Within r²SCAN+rVV10, the reaction Si-Si + CH3OH → Si-OCH3 + H-Si of one molecule with one Si-Si bond in H₁₂Si₁₀₈ model of a-Si:H with 10% H (at one 2.45 Å bond picked for a low transition state, with the attacked Si bonded to 1 H and 3 Si, and the leaving Si to 4 Si at angles of 109°, 119° and 122° to the bond, in the product) (remark: a learned potential made the glass) is found to have a Si···Si separation between the attacked centre and the departing atom of 3.94 Å, a d(Si–O) between the attacked atom and the O from the molecule of 1.66 Å, a r(O_mol···H_transferred) of 4.19 Å and a leaving Si–transferred H separation of 1.50 Å.